## Sc3VO4Br4 (space group Fmm2), at 1.5 GPa
vdW-DF2 results
maximum spin magnetic moment on a single atom: 1.804 Bohr magnetons